Computed values

At the rev-vdW-DF2//r2SCAN+rVV10 level, the removal of one surface atom as Nb(g) on clean Nb(110) surface after uptake of 1.1 O atoms/nm² (0.92 nm² slab cell) (remark: not checked against measurements; an upper bound) shows a lowest removal energy found among the sites, with any ligands supplied by the surface of 8.35 eV.